Simulation summary

Crystal; System; Theory; Remark; Energy relative to F on the surface [eV]
subsurface interstitial F beneath the ferromagnetic Co(0001) surface; 5 F* per cell, areal density 10.5 nm⁻², weakest-binding one moved to its minimum-energy site 2.15–4.3 Å under the surface, other F* staying adsorbed; rev-vdW-DF2; "this method missed its lab check on pure metals; metastable, as a structure with a displaced host atom lies lower; reference state: metastable, as a structure with another adatom moved lies lower"; 4.20